DFT results

With ωB97M-V//r2SCAN+rVV10 with a CCSD(T) cluster correction, we obtain for the reaction Si3H8(g) + H* → SiH3* + Si2H6(g) (exchange with a surface group; the molecule's Si atom gives one of its own H atoms to the leaving group, and takes the surface's) at a surface Si atom on H-covered Si0.5Ge0.5(001)-2×1, strained to the lattice of Si (−2.0%) (2.36 nm² cell) (remark: not checked against measurements; one random arrangement of the alloy) a precursor-state adsorption energy before reaction (negative = bound) of -0.59 eV, a reaction energy ΔE, separated reactants → separated products of -0.28 eV, a product-complex energy relative to the separated reactants (products adsorbed, not yet desorbed) of -0.55 eV and a desorption energy E$_{des}$ (gaseous product) of 0.27 eV. With r2SCAN+rVV10, we obtain for the reaction SiCl2(g) → SiCl2* (addition to dangling bonds; the Si atom bridges the two sites) at two neighbouring rebonded atoms at a step's foot (bare Si and bare Si) on otherwise H-covered Si(001)-2×1 with rebonded SB steps (4.73 nm² cell) (remark: not checked against measurements; one of the step's bonds has already formed) a precursor-state adsorption energy before reaction (negative = bound) of -1.87 eV. Calculations on the etch step (*O)SiF3 + HF(g) → *OH + SiF4(g) (HF breaking the last Si-O back bond) on α-cristobalite SiO$_2$(101) slab terminated by 4.9 single Si–OH groups per nm² of surface (1.63 nm² supercell) with r2SCAN+rVV10 (remark: not checked against measurements) yield an adsorption energy of the pre-reaction complex (negative if exothermic) of -0.64 eV, an overall reaction energy (isolated reactants to isolated products) of -0.03 eV, an adsorbed product complex energy with respect to the isolated reactants of -0.38 eV and a desorption energy E$_{des}$ of the volatile product of 0.35 eV. With RPBE//r2SCAN+rVV10, we obtain for the etch step CF4(g) → CF3 (on 1 Ga and 1 N) + F (on 1 Ga) (CF4 breaking its C-F bond) on bare GaN(10-10) (0.99 nm² cell) (remark: not checked against measurements) an adsorption energy of the pre-reaction complex (negative if exothermic) of 0.18 eV and a ΔE$_{rxn}$ from isolated reactants to product of -1.78 eV. Calculations on the etch step (*C)3Si(OH) + HBr(g) → (*C)3SiBr + H2O(g) (HBr replacing OH) on 4H-SiC(0001), with one OH on each top Si atom (0.98 nm² cell) with HSE06-D3(BJ)//r2SCAN+rVV10 with a ωB97M-V cluster correction (remark: not checked against measurements; on the hexagonally stacked one of this polytype's two terraces) yield an adsorption energy of the pre-reaction complex (negative if exothermic) of -0.27 eV, an overall reaction energy (isolated reactants to isolated products) of 0.44 eV, an adsorbed product complex energy with respect to the isolated reactants of 0.00 eV and a desorption energy E$_{des}$ of the volatile product of 0.43 eV. Calculations on the etch step (*N)2(*NH)Si(NH2) + HF(g) → (*N)2(*NH)SiF + NH3(g) (HF replacing NH2) on β-Si$_3$N$_4$(0001) passivated by 6.0 NH$_2$ and 6.0 NH per nm² (surface unit cell of 1.50 nm²) with ωB97M-V//r2SCAN+rVV10 (remark: not checked against measurements) yield an adsorption energy of the unreacted molecule (negative = exothermic) of -0.67 eV, an overall reaction energy, separated reactants to separated products of -0.99 eV, a final-state energy before desorption, relative to the separated reactants of -1.29 eV and a desorption energy of the product molecule of 0.30 eV.